Calculated properties

Crystal, Symmetry, System, Theory, Remark, Mean density of states in a window of roughly ±0.2 eV centred on EF [states/eV per atom]
HfNb2CN2(110) slab, "I4mm, no. 107", film 8.9 angstroms in thickness, v2-sregTM, -, 0.350
Sc5GeS4, -, "thin (110)-oriented layer, approx. thickness: 12 Å, orientation: {210} (parent cubic basis), substitution: In for outermost Sc", DFT (PBEsol), -, 0.239
YScZnIn(110) slab, "F-43m, no. 216", film 7.5 angstroms in thickness, DFT (PBEsol), -, 1.054
Zr2TaSi2, "P4/mbm, no. 127", -, hybrid DFT (HSE06), -, 0.300
Mg3PdAu, Cmcm, "(010) surface, 7.9 Å film", DFT (r2SCAN), doubtful, 0.269
RhPt5(110) slab, "P4/mmm, no. 123", film 7.8 angstroms in thickness, SCAN+rVV10, doubtful, 1.573
Sc5RuAu4(101) slab, "P4/mmm, no. 123", film 12.9 angstroms in thickness, DFT (r2SCAN), doubtful, 0.724
K2NiF4-type Sr2RuO4, -, -, v2-sregTM, -, 0.515
TiW2AgAl5(010) slab, "Fmm2, no. 42", film 13.5 angstroms in thickness, r2SCAN+rVV10, -, 0.623
LaGa6(101) slab, "P4/nbm, no. 125", film 7.1 angstroms in thickness, DFT (r2SCAN), -, 0.375
Sr2RhGa(11-20) slab, "R3m, no. 160", film 4.3 angstroms in thickness, r2SCAN+D3(BJ), doubtful, 0.656
Ta2NbSiC4(11-20) slab, "P3m1, no. 156", film 6.6 angstroms in thickness, DFT (r2SCAN), -, 0.351